Computed values

the HgBeTe₂ (010) surface [No. 33] (another cut of the same face) was studied in r²SCAN+rVV10, where its γ_surf equals 0.35 J/m². Within r²SCAN+rVV10, the CdZnIn₄Sn₂As₈ (110) surface [No. 111] is found to have a γ_surf of 0.71 J/m². Within r2SCAN meta-GGA, the niobium digermanide (021) surface [No. 63] is found to have a γ_surf of 0.82 J/m². Within r2SCAN meta-GGA, the ScHgPb (331) surface [No. 216] is found to have a γ_surf of 0.29 J/m². the Sr₂Bi₂ZnTi₃O₁₂ (201) surface [No. 5] was studied in r2SCAN meta-GGA, where its γ_surf equals 1.05 J/m². the LuCu₆Ta₇O₂₂ (010) surface [No. 5] was studied in r²SCAN+U, where its γ_surf equals 1.25 J/m². Within r2SCAN meta-GGA, the Sc₂HfB₆ (101̄2) surface [No. 191] is found to have a γ_surf of 3.02 J/m². Within r²SCAN+rVV10, the Ca₄Zn₂Te₃ (112̄8) surface [No. 164] is found to have a γ_surf of 0.69 J/m². Within r2SCAN meta-GGA, the CoAl₃ (101̄1) surface [No. 194] (treated as non-magnetic) is found to have a γ_surf of 1.69 J/m². Within r²SCAN+rVV10, the Cs₂GaSb₂ (100) surface [No. 62] is found to have a γ_surf of 0.29 J/m². The (010) surface of GaGe8As [Imm2] was studied in r2SCAN meta-GGA (remark: may be polar), where its γ_surf equals 0.89 J/m². Within r2SCAN meta-GGA, the braggite PdPt₃S₄ (121) surface is found to have a γ_surf of 1.02 J/m².